We ran HSE06 hybrid DFT on Ba1 Cu1 O5 Os1 [C2/c] and found that its maximum absolute local magnetic moment on Os (atomic-sphere integration) is 0.79 μ_B and its maximum absolute local magnetic moment on Cu (atomic-sphere integration) is 0.65 μ_B.
When Mn3 O8 Rb1 [C2/m] is calculated with HSE06 hybrid DFT, the maximum absolute local magnetic moment on Mn (atomic-sphere integration) is 2.70 μ_B.